formula & symmetry & system & measured & method & remark & ionization energy [eV] \\
\hline
WSTe & P-3m1 & sheet, 1 layer & - & rev-vdW-DF2 & doubtful & 4.5 \\
(11$\bar{2}$0) ordered Sn$_{0.5}$Si$_{0.5}$C surface & P3m1, No. 156 & thickness t = 8.4 Å & - & GGA-PBE & - & 4.8 \\
W$_{3}$S$_{4}$Se$_{2}$ & Cm, No. 8 & isolated sheet, number of layers: 1 & - & HSE06@PBE & doubtful & 5.9 \\
(010) monoclinic Ga$_{2}$S$_{3}$ surface & Cc, No. 9 & thickness t = 6.4 Å & - & GGA-PBEsol & - & 6.1 \\
SiSn & Imm2 & (010) surface, 11.1 Å film, hydrogen-capped & - & r²SCAN & - & 4.7 \\
low quartz (SiO$_{2}$) & - & (10$\bar{1}$0) face, thickness t = 11.4 Å & SiO2 (amorphous): ionisation energy = 9.4 eV & r²SCAN & - & 7.7 \\
(10$\bar{1}$0) wurtzite BeO surface & - & thickness t = 11.7 Å & - & GGA-PBE & - & 7.5 \\
(11$\bar{2}$0) Ca$_{4}$Sb$_{2}$Se surface & P$\bar{6}$m2, No. 187 & thickness t = 5.0 Å & - & HSE & - & 3.4 \\
(010) InTe surface & C2/m, No. 12 & thickness t = 8.8 Å & - & GGA-PBEsol & - & 5.0 \\
(110) InP surface & - & thickness t = 12.6 Å & ionisation energy = 5.68 eV (single crystal, (110) face, photoelectric threshold) & WC & - & 5.2 \\
(11$\bar{2}$0) CuPt-ordered GaP$_{0.5}$As$_{0.5}$ surface & - & thickness t = 8.0 Å & - & GGA-PBE & - & 5.2 \\
AlIn2GaSe4 & - & sheet & - & AM05 & doubtful & 5.9 \\